Simulation summary

| Formula | Space group | System | Functional | Remark | Result |
|---|---|---|---|---|---|
| one Se atom on free-standing monolayer h-BN with a Stone-Wales defect | - | the relaxed defect's two sides differ, and one is called the upper | HSE06-D3(BJ) on r2SCAN+rVV10 geometries | r2SCAN+rVV10 missed the one such barrier measured; bonds of the sheet break open; new bonds form within the sheet; a lower site may be missing; the atom heals the defect; the atom probably desorbs more easily than it passes; partly strain, at r2SCAN+rVV10's lattice constant | permeation barrier from above, referenced to the landing site 3.10 eV; activation energy for crossing the sheet upward from its landing site 3.10 eV |
| electron-attachment-induced SiH₃ loss from gas-phase Mn(SiH₃)(CO)₄ giving Mn(CO)₄⁻ | - | - | r2SCAN-D4//ωB97X-D3(BJ) | not checked against measurements | thermochemical onset at 0 K -0.07 eV |
| Ni2Al3 | P-3m1 | Br trapped at a vacancy of Ni, Br next to 7 Al, including the vacancy's formation, Br taken from HBr with release of H2, removed Ni referred to the pure element | PBEsol on rescaled r2SCAN geometries | not checked against measurements | solution energy without ZPE correction 4.10 eV; solution energy including r2SCAN zero-point energy 4.10 eV |
| sapphire (Al₂O₃) | - | Cl–C complex (Cl_{O}–C_{Al}), charge +1, spin 1/2, about C1 symmetry, nucleus: Al with 6 O at 1.85 to 2.17 Å, 2.8 Å from the atom with the most spin | r2SCAN on HSE06 geometries | the isotropic part lacks core polarization | a_iso(²⁷Al) 12.2 MHz; ²⁷Al anisotropic hyperfine constant b (A∥ = a + 2b) 1.21 MHz |
| the reaction Rh(C2H4)2(acac)* → Rh(C2H4)2* + acac* on Rh(211) precovered with 7.9 O per nm² | - | 1.78 nm² cell, acac: acetylacetonate | RPBE//rev-vdW-DF2 | the surface itself rearranges; the barrier may be too high, as the path starts above the reactants' lowest state; the saddle has no imaginary mode on a rigid slab; the layer rearranges into a higher form than its reference, and a lower one may exist; DFT didn't follow the whole path; the reactant is unbound in this method, so this means little | activation energy (Ea) relative to the adsorbed reactant state 2.56 eV |
| monoclinic ZrO₂ | P2₁/c, no. 14 | Si–Ge complex (Si_{Zr}–Ge_{Zr}), charge +1, spin 1/2, about C1 symmetry, nucleus: O with 3 Zr at 2.03 to 2.21 Å, 2.79 Å from the atom with the most spin | DD-PBE0 on HSE06 geometries | - | ¹⁷O A_iso -4.21 MHz; anisotropic ¹⁷O hyperfine coupling constant b (A∥ = a + 2b) -4.47 MHz; ¹⁷O quadrupolar coupling constant CQ -0.52 MHz; spin density integrated over the atom's Voronoi cell 0.025 electrons |
| wurtzite AlN(0001) thin-film capacitor with its top and bottom Pt(111) electrodes shorted together | - | 8 cation planes thick, fcc Pt strained to fit the film, abrupt single-domain model, with 1/3 N added for each outermost cation at its top interface, polarized away from the top interface | r2SCAN+rVV10 | not checked against measurements; an electrode reconstructed | mid-film out-of-plane polarization as a fraction of the bulk value 102 % |
| amorphous mixed oxide of indium, gallium and zinc in the atomic proportions 2:3:1 | - | Ga atom (bonded to 4 O; 3.22 Å from the defect) at interstitial H (charge -1; as a hydroxyl; nearest metals Zn at 2.3 Å, Ga at 2.5 Å, In at 2.7 Å, In at 3.0 Å and Ga at 3.1 Å) | DFT (r2SCAN) | not checked against measurements; a learned potential made the glass; it may ionize in a larger cell; metals trap two of the electrons, and in HSE06 such forms are almost never as stable as charge +1; includes a lasting rearrangement of the glass; without the cell's charged background, about 0.2 eV higher per unit of positive charge; with the core hole its sign may differ | initial-state contribution to the Ga 1s binding energy shift from the average over Ga atoms in the defect-free film 0.14 eV; initial-state Ga 1s core-level binding energy shift relative to the same atom in the defect-free structure 0.09 eV |